transition-state theory on optB88-vdW//r²SCAN+rVV10 gives the reaction Ru(acac)3 → C15H20O6Ru* + H* (by C-H scission; Ru(acac)3 = tris(acetylacetonato)ruthenium) at a full inhibitor layer of aniline (bound by aniline → C6H6N* + ½ H2; 1.9 per nm²) on bare Ru(0001) (1.57 nm² cell, gas at 10 Pa) (remark: not checked against measurements; from a constrained structure, not a true saddle; the top may be a constrained point on the way into the layer; with estimated vibrations) a log10[k(250 °C)/s⁻¹] for the adsorbed precursor state reacting of 6.3, a log10 of the reverse rate constant in s⁻¹ at 250 °C of 6.3 and a log10 of the reactive sticking coefficient at 250 °C of -2.2.

r²SCAN+rVV10 predicts that the reaction Ru(acac)2(CO)2 → Ru(acac)2(CO)* + CO (Ru(acac)2(CO)2 = bis(acetylacetonato)dicarbonylruthenium) on amorphous Si3N4 with 4.3 NH2 and 4.3 NH per 100 Å² of surface (surface cell area 2.33 nm²) (remark: this method missed its lab check on barriers; its edge-sharing tetrahedra may be unusually reactive; one patch of a glass that a learned potential made; the saddle may be that of another motion; the slab has a lower form) has an energy barrier with respect to the adsorbed state of 2.03 eV and a TS energy relative to separated reactants of 0.99 eV.

rev-vdW-DF2//r²SCAN+rVV10 gives the reaction [C5H4N]* + Ru(PhEt)(Et-chd) → [C5H4N]Ru(PhEt)* + Et-chd (Ru(PhEt)(Et-chd) = (1-ethyl-1,4-cyclohexadiene)(ethylbenzene)ruthenium) at a full inhibitor layer of pyridine (bound by pyridine → C5H4N* + ½ H2; 4.7 per nm²), less one molecule per cell, on clean Cu(111) surface (surface cell area 1.48 nm²) (remark: not checked against measurements) an energy of the separated products relative to the separated reactants of 0.41 eV.

transition-state theory on r²SCAN+rVV10 gives the reaction Hf(NMe2)4 → HfC6H18N3* + C2H5N* + H* (in which further bonds part too; Hf(NMe2)4 = tetrakis(dimethylamido)hafnium) on clean Ta(110) surface (1.23 nm² slab cell, gas phase at 10 Pa) (remark: this method missed its lab check on sticking probabilities; crowded by its periodic images; other bonds change too; with estimated vibrations) a log10 of the net turnover frequency in s⁻¹ at 150 °C, neglecting competing reactions of 4.1, a log10 of the net turnover frequency in s⁻¹ at 250 °C, neglecting competing reactions of 4.1, a log10 of the net turnover frequency in s⁻¹ at 350 °C, neglecting competing reactions of 4.0 and a log10 of the net turnover frequency in s⁻¹ at 450 °C, neglecting competing reactions of 4.0.